DFT results

[r2SCAN] MnRh₂Ga in Fm3̄m, ε_[001] = +0.75%, uniaxial: lowest zone-center optical phonon frequency (negative if imaginary) = 184.5 cm^-1
[r2SCAN+D4] ordered HgBe₂S₁.₅Se₁.₅ in P3m1: electron effective mass m* = 0.25 m_e
[GFN1-xTB (tight binding)] YGa₃N₄ in I4̄2m: average volume per atom = 11.4 Å³ per atom
[LDA+U] ordered Ba₀.₅Sr₀.₅WO₄ in I4̄m2 (remark: doubtful): hole eff. mass (directional harmonic avg.) = 2.199 m_e
[SOGGA] Ba₂Cd₂O₂SeTe in P3m1, fixed Ba₂Zn₂O₂SeTe cell (remark: doubtful): relative permittivity εr (electronic contribution, averaged over directions) = 6.141, direction-averaged n(0) = 2.478
[M06] ZnAl2SiN4 in I-42m: calculated minimum direct band gap = 5.768 eV
[r2SCAN] ordered Ba₀.₅Sr₀.₅CaOS in P3m1: density ρ = 3.380 g/cm3, average distance from each atom to its closest neighbor = 2.393 Å, lattice constant a = 4.186 Å, unit-cell parameter c = 12.99 Å, average first-shell bond length around the Ca site = 2.138 Å
[MACE-MPA-0 (machine-learned potential)] NbHf3C4 in Pmmm: average volume per atom = 12.3 Å³ per atom
[MACE-MPA-0 (machine-learned potential)] HfTaSi₂C₄ in P3m1: elastic tensor component C44 = 17.01 GPa, ν (Hill average) = 0.380, longitudinal acoustic velocity (polycrystalline average) = 5.548 km s⁻¹, transverse wave speed cT in a polycrystalline solid = 2.443 km s⁻¹, Debye temperature ΘD from the average sound velocity = 351.1 K
[LDA] LaY2TiO in P4/mmm, on the lattice of LaY2ZrO: D(E) averaged from about 0.2 eV below to about 0.2 eV above EF = 1.170 states/eV per atom, largest single-site spin moment (m_max) = 0.000 Bohr magnetons
[r2SCAN] Cd₂HgS₂Te in Imm2: electron effective mass m* = 0.08 m_e
[r2SCAN] YIn3GaN5 in R3m: lowest zone-center optical phonon frequency (negative if imaginary) = 39.64 cm^-1, isotropic average of the lattice thermal conductivity tensor at 300 K = 29.92 W m-1 K-1, basal-plane (⊥ c) lattice thermal conductivity at T = 300 K = 36.67 W m-1 K-1, isotropic average of the lattice thermal conductivity tensor at 300 K in the absence of isotopic disorder = 30.27 W m-1 K-1